Compound; Space group; Method; Result
Ba2ZrVS6; Fm-3m; DFT (r2SCAN); "PDOS(E_F) of barium 5d orbitals per eV per atom of Ba 0.038; PDOS(E_F) of zirconium 4d orbitals per eV per atom of Zr 0.045; PDOS(E_F) of vanadium 3d orbitals per eV per atom of V 0.67; PDOS(E_F) of sulfur 3p orbitals per eV per atom of S 0.32"
CsGaS2-mC16; -; r²SCAN+rVV10 and r²SCAN; α_h 5.65
Co3PdPt4; Cmmm; r²SCAN + SOC; "Pd orbital magnetic moment (spin quantization axis along a) -0.002 μB; orbital moment μ_L of Pd for spins parallel to the c axis 0.003 μB"
Ni2Pd2Cu; Cmmm; r²SCAN + SOC; "magnetocrystalline anisotropy constant 0.92 MJ/m³; anisotropy energy E_ani 0.18 meV per magnetic atom; anisotropy field B_a 6.7 T; magnetic hardness parameter κ 3.13; theoretical limit of the magnetic energy product (BH)_max 24 kJ/m³"